Simulation summary

1. IrCo₂PdSi₄ (Pmmm, No. 47): DFT (PBEsol) DOS within ~0.2 eV of EF 0.529 states/eV per atom
2. Sb₄AlN₃As₂ (Cm, No. 8): HLE17 DOS within ~0.2 eV of EF 0.125 states/eV per atom
3. Ti₂Rh₄Ni₂B (I4/mmm, No. 139), +2% uniaxial strain parallel to [110]: r2SCAN meta-GGA DOS within ~0.2 eV of EF 0.646 states/eV per atom, total energy per atom referenced to zero strain 3.543 meV per atom, stress along the uniaxial loading direction (positive for tension) 4.526 GPa
4. Zr₄CuIn₃ (P4/mmm, No. 123), in the Zr₄AuIn₃ lattice: optPBE-vdW DOS within ~0.2 eV of EF 0.672 states/eV per atom
5. Ti6Ga2P (P-62m): WC DOS within ~0.2 eV of EF 0.860 states/eV per atom
6. MnFeGe₂ (P4/mmm, No. 123), (100) in-plane biaxial strain of -2.25%: DFT-LDA DOS within ~0.2 eV of EF 0.837 states/eV per atom, average band velocity magnitude at EF 2.873 10⁵ m/s, spin polarization near the Fermi level -17.64 %, highest spin moment of any atom 0.467 μ_B
7. LaFeGa₅ (P4/mmm, No. 123), in the UFeGa₅ lattice: PBEsol+SOC DOS within ~0.2 eV of EF 0.469 states/eV per atom
8. TiPd (P4/nmm), on the lattice of TiAu: DFT (PBEsol) DOS within ~0.2 eV of EF 1.132 states/eV per atom, average band velocity magnitude at EF 2.605 10⁵ m/s
9. Cr₃Al (Pm3̄n, No. 223): r2SCAN meta-GGA DOS within ~0.2 eV of EF 0.685 states/eV per atom, modulus of rigidity (Hill average) 127.5 GPa, VRH-averaged elastic modulus E 322.5 GPa, elastic stiffness constant C11 432.5 GPa, elastic stiffness constant C12 127.2 GPa, elastic stiffness constant C44 113.0 GPa
10. B2 RhTi (Pm-3m): rSCAN DOS within ~0.2 eV of EF 1.374 states/eV per atom, average band velocity magnitude at EF 3.578 10⁵ m/s
11. AuCu₅P (P4/mmm, No. 123): revTPSS DOS within ~0.2 eV of EF 0.371 states/eV per atom
12. La₂MnFe₃As₄ (P4̄m2, No. 115): DFT (PBEsol) (remark: not the ground state) DOS within ~0.2 eV of EF 0.973 states/eV per atom, spin polarization near the Fermi level 9.64 %, highest spin moment of any atom 2.858 μ_B
13. ZrTeS₂ (Pm, No. 6): r2SCAN+D3(BJ) DOS within ~0.2 eV of EF 0.037 states/eV per atom
14. ScMnGe (I4/mmm, No. 139): HSE06 hybrid DFT DOS within ~0.2 eV of EF 0.360 states/eV per atom, spin polarization near the Fermi level 12.30 %, highest spin moment of any atom 4.358 μ_B, structural energy difference relative to the P6̄2m form 26.77 meV per atom
15. 211 MAX phase vanadium aluminium carbide: r2SCAN+rVV10 (remark: doubtful: the average over energy may be far from the value at the Fermi level itself, and can even change the other way) DOS within ~0.2 eV of EF 0.532 states/eV per atom
16. In₃AlAs₄ (Cmmm, No. 65): HSE06 hybrid DFT DOS within ~0.2 eV of EF 0.404 states/eV per atom
17. delta′-dititanium nitride (I4₁/amd, No. 141): DFT (PBEsol) DOS within ~0.2 eV of EF 0.418 states/eV per atom
18. TaPd (P4/mmm, No. 123): DFT-LDA DOS within ~0.2 eV of EF 0.724 states/eV per atom, average band velocity magnitude at EF 5.533 10⁵ m/s
19. In₃N₂As (I4/mmm, No. 139): r2SCAN meta-GGA DOS within ~0.2 eV of EF 0.245 states/eV per atom
20. MnNi₅Ga₄ (P4/mmm, No. 123), external pressure of 10 GPa: WC DOS within ~0.2 eV of EF 0.505 states/eV per atom, spin polarization near the Fermi level -10.26 %, highest spin moment of any atom 3.485 μ_B
21. NbV₂C₂ (R3̄m, No. 166), in the HfV₂C₂ lattice: BEEF-vdW DOS within ~0.2 eV of EF 0.599 states/eV per atom
22. La₆InGa₂ (P6̄2m, No. 189): DFT-LDA DOS within ~0.2 eV of EF 0.910 states/eV per atom
23. YPt₂Ge₂ (P4/nmm, No. 129), external pressure of 9 GPa: HSE06 hybrid DFT DOS within ~0.2 eV of EF 0.346 states/eV per atom
24. lithium hexafluoromolybdate(IV) (Li₂MoF₆) (P312, No. 149), (0001) in-plane biaxial strain of -1%: rSCAN DOS within ~0.2 eV of EF 0.852 states/eV per atom, spin polarization near the Fermi level 100 %, highest spin moment of any atom 1.720 μ_B